Calculated properties

[r²SCAN] SnTiScNaO6 in R3, #146: lattice parameter a = 5.310 Å, lattice parameter c = 14.12 Å, mass per unit volume = 4.776 g/cm³, mean distance to the closest neighbouring atom = 2.000 Å, average bond length from Ti to its 3 closest atoms = 1.883 Å, average bond length from Sn to its 3 closest atoms = 2.031 Å
[r²SCAN] Pd4SrSi2 in P4_2/mnm, #136, neutral point defect Va_Pd, supercell size: 28 atoms: DOS within ~0.4 eV of EF = 0.436 states/eV per atom
[r²SCAN] GaInCu4TiSc in P4/mmm, #123: calculated VBM–CBM gap = 0.00 eV
[LDA] SnCr4S8 (001) in F-43m, #216, 10.0 Å slab (remark: doubtful: it includes the strain energy of another functional's geometry): surface energy γ = 0.50 J/m²
[PET-OMat-S (machine-learned potential)] BaCaZnIn in F-43m: E_f = -0.30 eV atom⁻¹
[HSE06] GaZnAuTi in Pmmm, #47, neutral point defect Va_Au, supercell size: 32 atoms: DOS within ~0.4 eV of EF = 0.482 states/eV per atom
[r²SCAN] delafossite AgScO2 (11-20) in R-3m, #166, 8.0 Å slab: surface energy γ = 1.20 J/m²
[PBEsol] AlIn2P3 in Cmc2_1, #36: volume per atom = 23.6 Å^3/atom